Calculated properties

YCo2Ir3 (space group Cmmm); DFT-r2SCAN (remark: doubtful: it includes the strain energy of another functional's geometry); energy relative to the composition-weighted average of YCo5 and YIr5 in their P6/mmm forms: 85.23 meV per atom